Calculated properties

intermetallic NiZn2Ga2 (Fmmm, no. 69) by DFT (r2SCAN) → calculated bandgap energy 0.00 eV